We ran r²SCAN on LaY2Co2 in C2/c and found that its shear modulus μ is 16.2 GPa, its Young's modulus is 42.9 GPa, its Poisson ratio is 0.33, its mass density is 6.06 g/cc, its bulk modulus is 38.2 GPa and its universal anisotropic index is 2.6.

We ran r²SCAN on tetragonal Rh₃PtZn₄ in P4/mmm and found that its elastic stiffness C11 is 265 GPa, its elastic stiffness C12 is 166 GPa, its elastic stiffness C13 is 161 GPa, its elastic stiffness C33 is 271 GPa, its elastic stiffness C44 is 109 GPa and its elastic stiffness C66 is 111 GPa.

When Y5Ge3C in P63/mcm is calculated with r²SCAN, the interband imaginary permittivity ε″ at 0.5 eV is 20, the interband imaginary permittivity ε″ at 0.75 eV is 16, the interband imaginary permittivity ε″ at 1 eV is 23, the interband imaginary permittivity ε″ at 1.25 eV is 26, the interband imaginary permittivity ε″ at 1.5 eV is 16 and the interband imaginary permittivity ε″ at 2 eV is 13.

When LiBa3RhO6 in C2/c is calculated with r²SCAN, the Rh local moment is 0.92 μ_B.

We ran r²SCAN on hexagonal Hf₂PdP₂ in P6₃/mmc and found that its mean net atomic charge of Hf from Bader analysis is 1.77 e, its mean net atomic charge of Pd from Bader analysis is -0.77 e and its mean net atomic charge of P from Bader analysis is -1.38 e.

We ran r2SCAN+rVV10 on trigonal AgScP₂Se₆ in P-31c and found that its hole eff. mass (ab plane) is 1.8 m₀ and its hole eff. mass (c direction) is 1.6 m₀.

When monoclinic CdIn₂Cl₂F₂ in C2/m is calculated with r2SCAN+rVV10, the electron mass 2° off the [10−1] direction is 0.36 m₀, the electron effective mass along [010] is 0.44 m₀ and the electron m* at 26° relative to the a–b plane normal is 0.47 m₀.

We ran r²SCAN on tetragonal Ba₂PtZn₃Sn₄ in P-4m2 and found that its product of resistivity and electron mean free path along the least favourable axis is 50.2 ×10⁻¹⁶ Ω m².

We ran r²SCAN on hexagonal CoZn₂Si in P6₃/mmc and found that its mean net atomic charge of Co from Bader analysis is -0.80 e, its mean net atomic charge of Zn from Bader analysis is 0.29 e and its mean net atomic charge of Si from Bader analysis is 0.22 e.

We ran r2SCAN+rVV10 on tetragonal BaMgSb₂ in P4/nmm and found that its average QTAIM atomic volume of Ba is 29.1 Å3, its average QTAIM atomic volume of Mg is 7.2 Å3 and its average QTAIM atomic volume of Sb is 45.9 Å3.

We ran r²SCAN on monoclinic RbLi₂Be₂F₇ in P2₁/c and found that its E_hull is 0.0 meV/atom, its cohesive energy Ec is 4.84 eV per atom and its mass density is 2.78 g/cc.

We ran r²SCAN on tetragonal TlCuO in I-4m2 and found that its electronic band gap at the r2SCAN level without SOC is 0.85 eV.

We ran r²SCAN on SrZrIr2Al in I-4m2 and found that its interband imaginary permittivity ε″ at 3 eV is 11 and its interband imaginary permittivity ε″ at 5 eV is 9.1.

When tetragonal Ti₄CuAu in P4/mmm is calculated with r²SCAN, the computed Eg (with SOC) is 0.00 eV.

We ran r²SCAN on TiMnIrZn in F-43m and found that its mean atomic volume is 14 Å3/atom.

We ran HSE06 on monoclinic Rb₃Pr₂YSe₆ in C2/m (remark: 4f levels left out) and found that its computed direct band gap is 3.08 eV.